amorphous oxide of Ga and Zn in the atomic ratio 5:1, O atom (bonded to 3 Ga; 3.02 Å from the defect) at an O vacancy holding two H (charge +2; as one H on metal and a hydroxyl; the missing O was bonded to 3 Ga; nearest metals Ga at 1.8 Å, Ga at 1.8 Å, Ga at 2.5 Å, Ga at 3.3 Å and Ga at 3.4 Å) by r2SCAN meta-GGA (remark: not checked against measurements; a learned potential made the glass; without the cell's charged background, about 0.2 eV higher per unit of positive charge; with the core hole its sign may differ) → O 1s binding energy shift without final-state effects, relative to the O average in the defect-free film 0.93 eV, initial-state O 1s core-level binding energy shift relative to the same atom in the defect-free structure 0.41 eV
amorphous In-Ga-Zn oxide (In:Ga:Zn = 3:2:1), O atom (bonded to 2 In and 1 Ga; 3.00 Å from the defect) at an O vacancy (charge +2; the missing O was bonded to 4 In; nearest metals In at 2.3 Å, In at 2.5 Å, In at 2.6 Å, In at 2.9 Å and In at 3.2 Å) by r2SCAN meta-GGA (remark: not checked against measurements; a learned potential made the glass; without the cell's charged background, about 0.2 eV higher per unit of positive charge; with the core hole its sign may differ) → O 1s binding energy shift without final-state effects, relative to the O average in the defect-free film -0.26 eV, initial-state O 1s core-level binding energy shift relative to the same atom in the defect-free structure 0.29 eV
amorphous oxide of Ga and Zn in the atomic ratio 1:1, O atom (bonded to 2 Ga and 1 Zn; 2.91 Å from the defect) at an O vacancy (charge 0; the missing O was bonded to 1 Ga and 2 Zn; nearest metals Ga at 1.5 Å, Zn at 1.8 Å, Zn at 2.1 Å, Ga at 2.8 Å and Ga at 3.3 Å) by r2SCAN meta-GGA (remark: not checked against measurements; a learned potential made the glass; with the core hole its sign may differ) → O 1s binding energy shift without final-state effects, relative to the O average in the defect-free film 0.22 eV, initial-state O 1s core-level binding energy shift relative to the same atom in the defect-free structure 0.12 eV
amorphous oxide of In and Zn in the atomic ratio 5:1, O atom (bonded to 2 In and 1 Zn; to 3 In and 1 Zn without the defect; 3.43 Å from the defect) at an O vacancy holding one H (charge -1; as H on metal; the missing O was bonded to 4 In; nearest metals In at 2.0 Å, In at 2.2 Å, In at 2.3 Å, In at 2.4 Å and Zn at 3.3 Å) by r2SCAN meta-GGA (remark: not checked against measurements; a learned potential made the glass; it may ionize in a larger cell; metals trap two of the electrons, and in HSE06 such forms are almost never as stable as charge +1; without the cell's charged background, about 0.2 eV higher per unit of positive charge; with the core hole its sign may differ) → O 1s binding energy shift without final-state effects, relative to the O average in the defect-free film -0.45 eV, initial-state O 1s core-level binding energy shift relative to the same atom in the defect-free structure -0.13 eV
amorphous oxide of In and Ga in the atomic ratio 2:1, O atom (bonded to 3 In and 1 Ga; 3.88 Å from the defect) at interstitial H (charge -1; as a hydroxyl; nearest metals Ga at 2.3 Å, In at 2.4 Å, In at 2.5 Å, In at 2.7 Å and In at 2.8 Å) by r2SCAN meta-GGA (remark: not checked against measurements; a learned potential made the glass; it may ionize in a larger cell; metals trap two of the electrons, and in HSE06 such forms are almost never as stable as charge +1; without the cell's charged background, about 0.2 eV higher per unit of positive charge; with the core hole its sign may differ) → O 1s binding energy shift without final-state effects, relative to the O average in the defect-free film -0.11 eV, initial-state O 1s core-level binding energy shift relative to the same atom in the defect-free structure 0.03 eV
amorphous In-Ga oxide (In:Ga = 1:5), O atom (bonded to 2 In and 2 Ga; 2.61 Å from the defect) at an O vacancy holding one H (charge -1; as H on metal; the missing O was bonded to 4 Ga; nearest metals Ga at 1.4 Å, Ga at 1.8 Å, Ga at 2.3 Å, Ga at 2.5 Å and Ga at 3.3 Å) by r2SCAN meta-GGA (remark: not checked against measurements; a learned potential made the glass; it may ionize in a larger cell; metals trap two of the electrons, and in HSE06 such forms are almost never as stable as charge +1; without the cell's charged background, about 0.2 eV higher per unit of positive charge; with the core hole its sign may differ) → O 1s binding energy shift without final-state effects, relative to the O average in the defect-free film -0.19 eV, initial-state O 1s core-level binding energy shift relative to the same atom in the defect-free structure -0.40 eV
amorphous In-Ga-Zn-O (In:Ga:Zn = 2:3:1), O atom (bonded to 1 In and 3 Ga; 3.08 Å from the defect) at an O vacancy (charge 0; the missing O was bonded to 2 In and 1 Ga; nearest metals Ga at 1.5 Å, In at 2.4 Å, In at 2.5 Å, Zn at 2.9 Å and Ga at 2.9 Å) by r2SCAN meta-GGA (remark: not checked against measurements; a learned potential made the glass; with the core hole its sign may differ) → O 1s binding energy shift without final-state effects, relative to the O average in the defect-free film 0.29 eV, initial-state O 1s core-level binding energy shift relative to the same atom in the defect-free structure 0.09 eV
low-density non-crystalline InGaZnO4 (mass density 5.53 g/cm³), O atom (bonded to 1 In, 1 Ga and 2 Zn; 3.89 Å from the defect) at interstitial H (charge +1; as a hydroxyl; nearest metals Ga at 2.3 Å, Zn at 2.3 Å, Zn at 2.7 Å, Ga at 2.8 Å and In at 3.0 Å) by r2SCAN meta-GGA (remark: not checked against measurements; a learned potential made the glass; without the cell's charged background, about 0.2 eV higher per unit of positive charge; with the core hole its sign may differ) → O 1s binding energy shift without final-state effects, relative to the O average in the defect-free film 0.58 eV, initial-state O 1s core-level binding energy shift relative to the same atom in the defect-free structure 0.50 eV